Formula, Symmetry, Theory, Result
Ti3Mn4Ge4, Immm, r²SCAN, nearest neighbours (Mn–Ge) 2.39 Å; nearest neighbours (Ti–Ge) 2.72 Å
ordered CaGa1.5Al2.5, Ibam, r²SCAN, nearest neighbours (Ga–Al) 2.49 Å; nearest neighbours (Ca–Ga) 3.25 Å